Calculated properties

Formula, Case, Theory, Remark, Result
a free-standing (011) film of 8 cation layers cut from polar orthorhombic (Pca21) HfO2, "polar axis c, 1×2 cell, with 1 × (F⁻ added on the positive face and O replaced by F on the negative face) per 74 Å² cell", r2SCAN+rVV10, not checked against measurements, "out-of-plane distance between metal-ion layers 1 and 2, numbered from the positively poled face 1.299 Å; out-of-plane distance between metal-ion layers 2 and 3, numbered from the positively poled face 2.115 Å; out-of-plane distance between metal-ion layers 3 and 4, numbered from the positively poled face 1.641 Å; out-of-plane distance between metal-ion layers 4 and 5, numbered from the positively poled face 1.870 Å; out-of-plane distance between metal-ion layers 5 and 6, numbered from the positively poled face 1.750 Å; out-of-plane distance between metal-ion layers 6 and 7, numbered from the positively poled face 1.938 Å"
a free-standing (100) film of 6 cation layers cut from antipolar orthorhombic (Pbca) ZrO2, "indexed on a 10.1 × 5.3 × 5.1 Å cell, at +1.5% biaxial strain, bare", r2SCAN+rVV10, not checked against measurements, "cation interlayer distance d_1,2, counted from the surface and averaged over the two sides of the slab 2.229 Å; cation interlayer distance d_2,3, counted from the surface and averaged over the two sides of the slab 2.692 Å; cation interlayer distance d_3,4, counted from the surface and averaged over the two sides of the slab 2.278 Å"